Computed values

TlCuHfS₃ (space group Pnma) / r2SCAN's bands fitted to HSE06's (with spin-orbit coupling) / HSE06+SOC band gap of the bands used: 1.69 eV
γ-aluminum oxyhydroxide (space group Cmc2₁) / r2SCAN / bulk modulus B: 111 GPa; vs lab value: AlO(OH) (phase not stated): bulk modulus 134 GPa